DFT results

Compound & System & Functional & Remark & Average energy of the majority-spin V d-derived valence-band level, referenced to the valence band maximum [eV] & Bottom of the majority-spin V d level in the valence band (above the valence band edge) [eV] & Maximum energy of the majority-spin V d level in the valence band, relative to the valence band maximum [eV] & Majority-spin V d-level occupancy in the VB [%] & Share on V of the majority-spin V d level in the valence band [%] \\
\hline
SiGe (F-43m) with V on 3.12% of the Si sites (7.3×10²⁰ cm⁻³) & ordered alloy, periodic array of neutral dopants, at the undoped r2SCAN lattice, no spin-orbit coupling & TASK on r²SCAN geometries & not checked against measurements & -0.45 & -0.76 & -0.22 & 99 & 66 \\